DFT results

DFT-r2SCAN gives CsIn5S8 in C2/m a density of 4.68 g/cm³, an energy above competing phases of 1 meV/atom and a cohesive energy of 3.49 eV/atom.

DFT-r2SCAN predicts that Zr2PtSi2 in C2/m has a calculated band gap of 0.00 eV.

DFT-r2SCAN predicts that a La6CoHg2(001) slab in Amm2 (without spin polarization) has a surface energy of 0.77 J/m2.

r²SCAN+rVV10 predicts that pyrite-type ZnSe2 has a calculated band gap of 1.12 eV.